Simulation summary

cesium molybdenum telluride CsMo6Te7 (R-3); r2SCAN; formation energy per atom -0.47 eV per atom
La4RhAu3 intermetallic (Pmm2), (001) face; RPBE (remark: on the first side of (001), next to Au and La); activation barrier Ea for N2(ads) dissociation calculated with the RPBE functional 1.42 eV; RPBE activation energy for N2 dissociation from the gas phase 1.07 eV; RPBE energy of N2 fragments coadsorbed on neighboring sites -0.75 eV; DFT-RPBE transition state energy for dissociative chemisorption of N2 1.073 eV
mercury cadmium telluride HgCd4Te5 (R3m); r2SCAN+rVV10; bulk modulus B 43 GPa
EuCu2Al3 intermetallic (P6/mmm), (10-10) face; r2SCAN; adsorption energy of the undissociated N2 molecule with the r²SCAN meta-GGA -0.29 eV
ε-trinickel nitride; r2SCAN; crystal density 8.22 g cm⁻³; ΔE vs. competing phases 31 meV atom⁻¹; E_coh 4.66 eV per atom; electronic density of states at the Fermi level N(EF) 0.53 per eV per atom [experiment: Ni3N (hexagonal, P6322): density 7.66 g/cm³]
SmCrB4 (Pbam), no spin; r2SCAN+rVV10; volume per atom 10.1 Å³ per atom
Mo5Ge3C (P63/mcm); r2SCAN; formation energy per atom -0.07 eV per atom
strontium magnesium titanium oxide Sr2MgTi3O9 (P4/mmm), (001) face, atoms: as cut, against: GaAs; band alignment (HSE06, as a correction to r2SCAN+rVV10); HSE06 CBO vs. GaAs 1.99 eV; Ev(GaAs) − Ev at the HSE06 level -0.05 eV; barrier height min(Φe, Φh) from GaAs at the HSE06 level -0.05 eV
hexagonal nickel monoantimonide, (10-12) face, non-spin-polarized; r2SCAN; γ_surf 0.99 J/m²
Tb4As3Se (I4/mmm); r2SCAN+rVV10 (remark: 4f levels left out); calculated bandgap energy 0.00 eV
Zr4InC2Sb (P-6m2); r2SCAN; crystal density 7.13 g cm⁻³; E_coh 6.23 eV per atom; electronic density of states at the Fermi level N(EF) 0.345 per eV per atom
PdAg6 (R-3m); PBEsol; formation energy per atom 0.01 eV per atom